* AgTi3S6 in P-31c, (2-1-14) surface, ending in 3 S over AgTi3: r2SCAN E_vac − EF 5.26 eV
* TbPtIn in #189, (0001)-oriented surface, Pt2In3 termination above Tb3Pt: r2SCAN E_vac − EF 4.09 eV
* ScIr3B4 in #176, (10-10)-oriented surface, Ir termination above ScIr: r2SCAN E_vac − EF 4.17 eV
* Mn3Co4Al in #139, (101)-oriented surface, a half-occupied layer of Al termination above Co: r2SCAN E_vac − EF 4.39 eV